Simulation summary

compound; space group; case; theory; result
luzonite AlGa3As4; -; -; GGA-PBE; volume 23.9 Å³/atom
In3GaSe3S; P3m1; N substituting for S, under -3% of biaxial strain in the (0001) plane (on the ordered crystal's own axes), 1 in 4; r2SCAN+D3(BJ)-ATM; "net spin moment of the cell 0.994 μB; largest spin moment on one atom 0.409 μB"